Calculated properties

We ran r2SCAN on La2YZn2Ga2 (space group R-3m, no. 166) and found that its states at the Fermi level per eV per atom of its element (La 5d) is 1.03, its states at the Fermi level per eV per atom of its element (La 4f) is 0.16, its states at the Fermi level per eV per atom of its element (Y 4d) is 1.34, its states at the Fermi level per eV per atom of its element (Zn 3d) is 0.013, its states at the Fermi level per eV per atom of its element (Ga 4s) is 0.015 and its states at the Fermi level per eV per atom of its element (Ga 4p) is 0.23.
We ran r2SCAN on LaRh2SnGe (space group P4/nmm, no. 129) and found that its states at the Fermi level per eV per atom of its element (Ge 4p) is 0.36.
We ran r2SCAN on Ba2ZnOsO6 (space group Fm-3m, no. 225) and found that its states at the Fermi level per eV per atom of its element (Ba 5d) is 0.094, its states at the Fermi level per eV per atom of its element (Zn 3d) is 0.012, its states at the Fermi level per eV per atom of its element (Os 5d) is 2.36 and its states at the Fermi level per eV per atom of its element (O 2p) is 0.45.
When Sr2IrCuN (space group P4/mmm, no. 123) is calculated with r2SCAN, the states at the Fermi level per eV per atom of its element (Sr 4d) is 0.47, the states at the Fermi level per eV per atom of its element (Ir 5d) is 0.34, the states at the Fermi level per eV per atom of its element (Cu 3d) is 0.038 and the states at the Fermi level per eV per atom of its element (N 2p) is 0.18.